two-atom system of uncharged Re and Ir in free space, lowest potential curve found, separated-atom asymptote set to zero | scalar-relativistic ωB97M-V (remark: not checked against measurements) | interaction energy at a separation of 1 Å 293.8 eV
two-atom system of uncharged La and Pb in free space, lowest potential curve found, separated-atom asymptote set to zero | scalar-relativistic LDA (remark: not checked against measurements; lacks spin-orbit coupling, which matters here) | interaction energy at a separation of 1.2 Å 161.3 eV | interaction energy at a separation of 1.3 Å 109.2 eV | interaction energy at a separation of 1.4 Å 74.82 eV | interaction energy at a separation of 1.5 Å 51.42 eV | interaction energy at a separation of 1.6 Å 35.09 eV | interaction energy at a separation of 1.8 Å 15.15 eV
two-atom system of uncharged Re and Os in free space, lowest potential curve found, separated-atom asymptote set to zero | scalar-relativistic CCSD(T) (remark: not checked against measurements) | interaction energy at a separation of 0.45 Å 7506.9 eV | interaction energy at a separation of 0.5 Å 5280.0 eV
two-atom system of uncharged Hf and Tl in free space, lowest potential curve found, separated-atom asymptote set to zero | scalar-relativistic LDA (remark: not checked against measurements) | interaction energy at a separation of 0.45 Å 7688.1 eV | interaction energy at a separation of 0.5 Å 5387.6 eV | interaction energy at a separation of 0.6 Å 2746.1 eV | interaction energy at a separation of 0.7 Å 1514.7 eV | interaction energy at a separation of 0.8 Å 873.6 eV | interaction energy at a separation of 0.9 Å 521.6 eV
an isolated pair of neutral Lu atoms, lowest electronic state found, relative to the separate atoms | scalar-relativistic MP2 (remark: not checked against measurements; far from CCSD(T), as second order isn't enough) | interaction energy at a separation of 1.5 Å 23.88 eV | interaction energy at a separation of 1.6 Å 15.58 eV | interaction energy at a separation of 1.8 Å 6.347 eV